DFT results

formula	symmetry	system	theory	remark	result
ZnTe (space group F-43m) doped with In to 1.1×10²¹ cm⁻³ (6.25% substitution of Zn)	-	neutral dopants in a periodic supercell, lattice constants fixed at the undoped r2SCAN+rVV10 values, without SOC	HSE06 on r2SCAN geometries	not checked against measurements; its carriers are neither clearly free nor bound; the conduction band edge is ill-defined	shift on doping of the lowest level into which the conduction band edge splits (majority spin) -0.696 eV; spectral weight of the lowest level into which the conduction band edge splits (majority spin) 37 %; shift on doping of the second-lowest level into which the conduction band edge splits (majority spin) 0.150 eV; spectral weight of the second-lowest level into which the conduction band edge splits (majority spin) 60 %
reaction Ir(cod)(Cp)* → Ir(cyclo[CCH2CH2CHCHCH2CH2CH])(Cp)* + H* on Ir(211) precovered with 7.7 CO per nm²	-	1.82 nm² cell, cod: 1,5-cyclooctadiene	optB88-vdW//rev-vdW-DF2	the same calculation in rev-vdW-DF2 missed its lab check on clean surfaces' barriers; the clean surface was searched harder than the layer; it binds differently on the clean surface	energy of the transition state less that on the clean surface, both relative to the gas 1.69 eV
non-crystalline In-Zn oxide of metal composition In:Zn = 1:1	-	O atom (bonded to 3 In; 3.90 Å from the defect) at interstitial H (charge +1; as a hydroxyl; nearest metals Zn at 2.5 Å, Zn at 2.5 Å, In at 2.7 Å, In at 3.0 Å and In at 3.0 Å)	r2SCAN	such values missed their lab check; a learned potential made the glass	quadrupole coupling C_Q of ¹⁷O 3.60 MHz; field-gradient asymmetry η 0.30
Co transport along the Σ11 (113)/[1-10] symmetric tilt grain boundary in face-centred cubic Cu	-	-	RPBE	the same calculation in r2SCAN missed its lab check	segregation energy from its most stable site in bulk Cu (negative if bound) 0.00 eV
extra W atom in amorphous hydrogenated SiC (SiC:H) containing 42% H	-	charge state +3, EF at midgap, averaged over the lowest-energy site of each cell	r2SCAN+rVV10 on r2SCAN geometries	not checked against measurements; the glass is a bond-switching model; charge or spin leaves the guest in some cells	solution energy (against bulk W) 8.21 eV; solution energy (against a free W atom) -0.15 eV
amorphous indium gallium zinc oxide with an atomic ratio of In:Ga:Zn = 2:1:1	-	O atom (bonded to 1 Ga and 3 Zn; 2.90 Å from the defect) at an O vacancy holding one H (charge -1; as H on metal; the missing O was bonded to 1 In, 1 Ga and 1 Zn; nearest metals Zn at 1.5 Å, Ga at 1.8 Å, In at 2.0 Å, Ga at 2.7 Å and Zn at 3.5 Å)	r2SCAN	not checked against measurements; a learned potential made the glass; the structure isn't a minimum in HSE06; it may ionize in a larger cell; metals trap two of the electrons, and in HSE06 such forms are almost never as stable as charge +1; without the cell's charged background, about 0.2 eV higher per unit of positive charge; with the core hole its sign may differ	initial-state O 1s binding-energy shift (relative to its element's mean in the defect-free film) 0.31 eV; initial-state O 1s binding-energy shift (relative to the same atom without the defect) -0.18 eV
clean monoclinic HfO₂(001) slab	-	surface O atom (bonded to 2 Hf, and to Si of the adsorbate; level with the adsorbate-free surface's top heavy atom) beside intact adsorbed SiF4, adsorbate coverage of 0.95 per nm²	r2SCAN on r2SCAN+rVV10 geometries	the surface is metastable, as it has a lower form; at best metastable, as a reacted form is lower; a bond of the surface opens	Bader charge of O (ground state) -1.49 e; Bader charge of O (with the core hole, counting its charge) -0.86 e
amorphous SiO2 with 4.1 OH per nm²	-	band of the bend of OH bonded to Si (mixed with the Si-O stretch of OH bonded to Si; one mode per cell) at the reacting site before the step O-H* + O-Hf(NEtMe)3* → (O)2Hf(NEtMe)2* + HNEtMe (earlier: Hf(NEtMe)4 binds at O-H and loses NEtMe as HNEtMe), 1.5 nm² cell	rev-vdW-DF2	not checked against measurements; one small patch, and a learned potential made the glass	infrared intensity (per cell, field normal to the surface) 1.1 km/mol
boron nitride	F-43m	C–vacancy complex (C_N–V_B), charge -1, spin 1/2, about Cs symmetry, nucleus: C with 3 B at 1.56 Å, part of the defect, 2.75 Å from the atom with the most spin	r2SCAN on HSE06 geometries	-	net spin on the atom (in its Voronoi cell) -0.003 electrons
hafnium zirconate	Pc	Y–vacancy complex (Y_Zr–V_O), polar orthorhombic phase, Hf and Zr in alternate (001) planes, charge +2, spin 1/2, on the O site with 1 Hf and 2 Zr at a mean 2.11 Å, about C1 symmetry, nucleus: Zr with 7 O at 2.02 to 2.27 Å, 3.07 Å from the atom with the most spin	r2SCAN on HSE06 geometries	the isotropic part lacks core polarization; in a test radical the isotropic part was over 25% off the all-electron value	axial ⁹¹Zr hyperfine coupling b (A∥ = a + 2b) -0.37 MHz
pristine In₀.₅Ga₀.₅As (110) facet	-	C atom (bonded to 3 H and N; one of 4 alike) of intact adsorbed SiMe2(NMe2)2, adsorbate coverage of 0.69 per nm²	r2SCAN ΔSCF on r2SCAN+rVV10 geometries	not checked against measurements; the alloy is an ordered stand-in	core-level C 1s binding-energy shift (relative to C bonded to 3 H and N in gaseous SiMe2(NMe2)2) -0.20 eV; initial-state part of the C 1s shift (relative to C bonded to 3 H and N in gaseous SiMe2(NMe2)2) 0.99 eV; final-state (screening) part of the C 1s shift (relative to C bonded to 3 H and N in gaseous SiMe2(NMe2)2) -1.19 eV
SiH₄* → SiH₃* + H* step on a CoSi(100) slab with Co/Si termination and 3.2 Me-amd per nm² already adsorbed	-	1.56 nm² cell, Me-amd: N,N'-dimethylacetamidinate	RPBE//rev-vdW-DF2	the layer rearranges into a lower form than its reference; the layer has a lower arrangement that the search missed	reverse activation barrier from the separately adsorbed products 0.69 eV